Compound & Symmetry & System & Theory & Remark & Result & experimental value \\
\hline
GaAl$_2$Te$_2$S$_2$ & Pm & - & GGA-PBE & doubtful & hole mass (harmonic mean over directions) 0.475 m_e & - \\
Sn$_2$ZnMgO$_6$ & R3 & neutral Zn$_\text{Sn}$ center (site 2 of 2), periodic cell with 40 atoms & HSE & - & calculated widest gap near the Fermi level 2.655 eV; calculated gap between filled and empty levels 0.614 eV; net spin moment of the cell 2 μB; largest spin moment on one atom 0.258 μB & - \\
Pb$_3$BrI$_5$ & P3m1 & Se$_\text{I}$ center (site 1 of 5), 1-in-20 replacement & rVV10 & - & substitution energy 1.97 eV & - \\
rock-salt NaBr & Fm-3m & - & GGA-PBEsol & - & lattice constant a 5.934 Å; density 3.270 g/cm³; mean distance to the nearest neighbour 2.967 Å; mean distance from Br to its 6 nearest neighbours 2.967 Å & a = 5.97 Å (rock-salt, 298 K), density 3.203 g/cm³ (rock salt, 298 K, X-ray density) \\
ZnMgTe$_2$(1 0 0) surface & Pmn2$_1$ & 8.9 Å thick film & HSE & - & calculated smallest direct gap 3.106 eV & - \\
Pb$_4$SiGe(1 0 1) surface & P4/mmm & 4.1 Å thick film & GGA-PBE & doubtful & density of states within about 0.2 eV of the Fermi level 0.412 states/eV per atom & - \\
WSeTe & R3m & nanosheet, 2L & PBE+rVV10L & doubtful & ionization potential 4.15 eV & - \\
InSb (indium antimonide) & Cmcm & Zn$_\text{In}$ center (next to 6 Sb), 1-in-12 replacement & GGA-PBE & - & substitution energy 0.49 eV & - \\
GeSiO$_4$ & I4$_1$md & - & GGA-PBE & - & calculated band gap 3.11 eV & - \\
Pb4S2SeTe & P2/m & - & MACE-MPA-0 (machine-learned potential) & - & volume 30.1 Å³ per atom & - \\
BiSbSeTe$_2$ & R3m & - & PBE+D3(BJ) & - & lattice constant a 4.244 Å; lattice constant c 29.39 Å; density 7.227 g/cm³; mean distance to the nearest neighbour 3.017 Å; mean spacing of the layers 9.796 Å & - \\
InSb$_3$Te$_6$ & Cm & nanosheet, 1-layer-thick film & GGA-PBE & doubtful & ionization potential 4.83 eV & - \\
α-cobalt(0001) surface & P6$_3$/mmc & 5.9 Å thick film & GGA-PBE & - & net magnetic moment 1.71 μB per atom & - \\
ZnPtO$_2$ & P4/nmm & nanosheet, 2L & GGA-PBE & - & hole mass (harmonic mean over directions) 1.359 m_e & - \\
Sn$_2$SeTe & P2$_1$/m & nanosheet, 1-layer-thick film & rev-vdW-DF2 & - & calculated smallest direct gap 0.807 eV & - \\
CrTaO$_4$ (chromium tantalate) & I4$_1$md & (1 1 0) surface, 7.0 Å thick film & GGA-PBEsol & - & electron affinity 5.32 eV & - \\
NbAl$_3$ (niobium trialuminide) & - & (100)-oriented film, approx. thickness 8 Å, Ga instead of the outermost Al & LDA & - & density of states within about 0.2 eV of the Fermi level 0.668 states/eV per atom & - \\
PtHfS$_2$Se$_2$ & Pm & P$_\text{Se}$ center (next to 2 Hf and 1 Pt), 1-in-8 replacement & GGA-PBE & - & calculated widest gap near the Fermi level 0.292 eV; calculated gap between filled and empty levels 0.000 eV & - \\
MgZnSe2 & P63mc & - & GGA-PBE & - & static dielectric constant 9.1 & - \\
AlSb (aluminum antimonide) & P3m1 & neutral H$_\text{i}$ center, in-plane strain: +0.8% biaxial, plane: (0001), cell size: 36 atoms, μ_Al at the Al-rich limit & PET-OMat-S (machine-learned potential) & - & formation energy 1.01 eV & - \\
Ga1 Ni6 P1 Sn1 & P$\bar{6}$ & - & PET-OMat-S (machine-learned potential) & - & volume 12.5 Å³ per atom & - \\
VHfSe$_4$ & P2/m & nanosheet, 2L & GGA-PBE & - & density of states within about 0.2 eV of the Fermi level 0.437 states/eV per atom; spin polarisation near the Fermi level 75.54 %; largest spin moment on one atom 1.185 μB & - \\
Al$_3$In$_2$As$_2$P$_3$ & Cm & - & GGA-PBEsol & - & mean distance from P to its 4 nearest neighbours 2.441 Å; mean distance from As to its 4 nearest neighbours 2.525 Å & - \\
IrTiSi$_2$(0 1 0) surface & Pmc2$_1$ & 9.3 Å thick film & GGA-PBE & - & surface energy 1.63 J/m² & - \\
SnSi$_2$Ge$_3$(1 0 0) surface & I$\bar{4}$m2 & slab thickness 8.2 Å, H-passivated & LDA & - & ionization potential 4.25 eV & - \\
SnAlNb$_6$ & Pm$\bar{3}$ & - & r2SCAN+rVV10 & - & volume 18.2 Å³ per atom & - \\
NiIrRu$_2$Si$_8$ & P2/m & - & PET-OMat-S (machine-learned potential) & - & formation energy -0.37 eV per atom & - \\
PtK$_2$C$_2$ & P$\bar{3}$m1 & neutral O$_\text{i}$ center, periodic cell with 30 atoms & r²SCAN & - & largest shift of a host atom 0.678 Å & - \\
Ge$_3$Si$_3$N$_8$ & P$\bar{6}$ & neutral V$_\text{Ge}$ center, periodic cell with 28 atoms & GGA-PBEsol & - & net spin moment of the cell 3.935 μB; largest spin moment on one atom 0.603 μB & - \\
GeSi$_3$ & P2/m & - & MACE-MPA-0 (machine-learned potential) & - & formation energy 0.00 eV per atom & - \\
CuLaSi & P6$_3$/mmc & Ga$_\text{Si}$ center, 1-in-8 replacement & GGA-PBE & doubtful: it includes the strain energy of another functional's geometry & substitution energy 0.53 eV & - \\
SiGe & P3m1 & neutral V$_\text{Si}$ center, periodic cell with 36 atoms & LDA & - & mean outward shift of the defect site's first shell of neighbours -0.218 Å; largest shift of a host atom 0.299 Å & - \\